Calculated properties

## a free-standing (101) film of 6 cation layers cut from tetragonal (P42/nmc) Hf0.5Zr0.5O2, indexed on a 3.6 × 3.6 × 5.2 Å cell, Hf and Zr in alternate planes, 1×2 cell, bare, doped with 1 Si for Hf per 90 Å² cell, dopants in the middle layers
r2SCAN on r2SCAN+rVV10 geometries results
remark: not checked against measurements
solution energy (taking up α-cristobalite and giving off monoclinic HfO2): 0.775 eV per Si

## a free-standing (010) film of 6 cation layers cut from polar orthorhombic (Pca21) ZrO2, polar axis c, 2×1 cell, bare, doped with 1 Si for Zr per 54 Å² cell, dopants in the outermost cation layer
one-shot HSE06 on r2SCAN+rVV10 orbitals and geometries results
remark: not checked against measurements
solution energy (taking up α-cristobalite and giving off monoclinic ZrO2): -0.165 eV per Si